Computed values

At the rev-vdW-DF2 level, BH adsorbed on the Ir(211) surface precovered with 14.6 × 10^14 F atoms/cm² (A = 1.09 nm²) (remark: the layer rearranges into a higher form than its reference, and a lower one may exist; the layer has a lower arrangement that the search missed) shows a q_Bader(ads) of 0.50 e, a work-function difference between the surface with and without the adsorbate of -0.30 eV and a wavenumber of the stiffest harmonic adsorbate mode of 2620 1/cm.
According to rev-vdW-DF2, RuO(MeCp) adsorbed on Ru(0001) has a q_Bader(ads) of -0.49 e, a work function change upon adsorption at one adsorbate per 1.02 nm² of -1.13 eV and a wavenumber of the stiffest harmonic adsorbate mode of 3147 1/cm.
According to rev-vdW-DF2, the CHNH adsorbate on the Si termination of hexagonal MoSi2(10-11) has a q_Bader(ads) of -1.57 e, a work function change upon adsorption at one adsorbate per 1.07 nm² of -0.44 eV and a wavenumber of the stiffest harmonic adsorbate mode of 3385 1/cm.
At the rev-vdW-DF2 level, Ta(NH2)(HF)F3 adsorbed on N-terminated ε-TaN(10-11) shows a q_Bader(ads) of -0.60 e, a work function change upon adsorption at one adsorbate per 1.12 nm² of -0.24 eV and a wavenumber of the stiffest harmonic adsorbate mode of 3638 1/cm.
At the r2SCAN+rVV10 level, ZrCl4 adsorbed on amorphous SiO2 with 4.1 F per nm² (coverage 0.69 per nm², intact) (remark: one small patch, and a learned potential made the glass; the surface is metastable, as it has a lower form) shows a total Bader charge summed over the adsorbate atoms, net of nuclear charge of 0.04 e and a vacuum level shift upon adsorption of 0.08 eV.
At the rev-vdW-DF2 level, Al(N(CH3)2)Cp adsorbed on Al/Sc-terminated Al3Sc(111) shows a q_Bader(ads) of -0.64 e, a work function change upon adsorption at one adsorbate per 1.16 nm² of -0.78 eV and a wavenumber of the stiffest harmonic adsorbate mode of 3138 1/cm.
At the r2SCAN+rVV10 level, TiCl4 adsorbed on the fluorinated α-Al2O3(0001) surface with a bridging F density of 15.3 nm⁻² (molecular adsorbate, areal density 0.73 nm⁻²) shows a total Bader charge summed over the adsorbate atoms, net of nuclear charge of 0.02 e and a vacuum level shift upon adsorption of 0.02 eV.
According to r2SCAN+rVV10, Hf(NEtMe)4 adsorbed on TiN(111), with a full layer of NH in the places of the next N (coverage 0.68 per nm², intact) (remark: an idealized termination) has a total Bader charge summed over the adsorbate atoms, net of nuclear charge of 0.00 e and a ΔΦ_ads of 0.03 eV.